Computed values

HSE06 predicts that a (10-10) slab of Ag1 Cl6 Tl2 V1 (about 12 Å thick (on the ordered crystal's own axes), with F for the outermost Cl) has a maximum local spin moment of 1.545 μ_B. PBEsol predicts that the (0001) face of Pd3 Ta1 in P6$_3$/mmc (11.5 Å film) has a theoretical band gap of 0.00 eV.